compound & symmetry & case & method & remark & result \\
\hline
tetragonal BaMn$_{2}$Sb$_{2}$O & P4/mmm & on the lattice of BaMn2As2O & SevenNet-l3i5 (machine-learned potential) & - & highest zone-center phonon frequency of the computed cell 283.9 cm⁻¹ \\
orthorhombic CaSnPbTe$_{3}$ & Imm2 & - & DFT-PBEsol & doubtful: it relaxed to a cell whose proportions differ from the given one's by over 8% & highest zone-center phonon frequency of the computed cell 171.7 cm⁻¹; excess enthalpy over a mechanical mixture of Immm CaPb$_{2}$Te$_{3}$ and Immm CaSn$_{2}$Te$_{3}$ 1.502 meV atom⁻¹ \\
Ag4SeS3 & Pm & - & PET-OMat-S (machine-learned potential) & - & highest zone-center phonon frequency of the computed cell 290.5 cm⁻¹ \\
monoclinic CuTaO$_{3}$ & C2/m & - & DFT-PBEsol & - & highest zone-center phonon frequency of the computed cell 909.0 cm⁻¹ \\
trigonal IrOCl & P3m1 & - & r2SCAN+D3(BJ) & - & highest zone-center phonon frequency of the computed cell 481.6 cm⁻¹ \\
monoclinic Na$_{2}$SrBr$_{4}$ & C2/m & - & r2SCAN+D3(BJ)-ATM & - & highest zone-center phonon frequency of the computed cell 181.3 cm⁻¹ \\
tetragonal AlNbO$_{4}$ & I$\bar{4}$m2 & - & DFT-r2SCAN & - & highest zone-center phonon frequency of the computed cell 930.9 cm⁻¹ \\
cubic Cs$_{3}$KH$_{4}$ & Pm$\bar{3}$m & - & DFT-PBEsol & - & highest zone-center phonon frequency of the computed cell 550.0 cm⁻¹; ν$_{H}$ 0.209; longitudinal wave velocity of the polycrystalline aggregate 2.603 km s⁻¹; v$_{t}$ (polycrystal) 1.579 km s⁻¹; θ$_{D}$^el 169.1 K \\
monoclinic InBiS$_{2}$ & C2/m & at 2 GPa & SevenNet-l3i5 (machine-learned potential) & - & highest zone-center phonon frequency of the computed cell 364.4 cm⁻¹ \\
monoclinic Fr$_{2}$Cs$_{3}$HBr$_{4}$ & Cm & - & DFT-r2SCAN & - & highest zone-center phonon frequency of the computed cell 420.3 cm⁻¹ \\
orthorhombic Cs$_{2}$CaI$_{3}$Cl & Immm & - & r2SCAN+D3(BJ) & - & highest zone-center phonon frequency of the computed cell 272.6 cm⁻¹; excess enthalpy over a mechanical mixture of I4/mmm Cs$_{2}$CaI$_{4}$ and I4/mmm Cs$_{2}$CaCl$_{4}$ -20.05 meV atom⁻¹ \\
BaMnSO & P21/m & +2% biaxial strain in the (010) plane, other dimensions held & DFT-r2SCAN & - & highest zone-center phonon frequency of the computed cell 629.1 cm⁻¹; maximum site-projected spin moment 3.907 μ_B; strain energy E$_{s}$ 7.435 meV atom⁻¹; half-trace of the in-plane stress tensor (compression negative) 2.788 GPa \\
monoclinic CsInS$_{2}$ & C2/c & - & DFT-r2SCAN & - & highest zone-center phonon frequency of the computed cell 343.0 cm⁻¹ \\
cubic GeO & P2$_{1}$3 & - & PET-OMat-S (machine-learned potential) & - & highest zone-center phonon frequency of the computed cell 421.8 cm⁻¹ \\
monoclinic CaInAlCl$_{4}$F$_{2}$ & C2 & - & DFT-r2SCAN & - & highest zone-center phonon frequency of the computed cell 671.5 cm⁻¹; excess enthalpy over a mechanical mixture of P312 CaInAlF$_{6}$ and P312 CaInAlCl$_{6}$ -21.64 meV atom⁻¹ \\
wurtzite ZnSe & P63mc & - & DFT-r2SCAN & - & highest zone-center phonon frequency of the computed cell 222.1 cm⁻¹ \\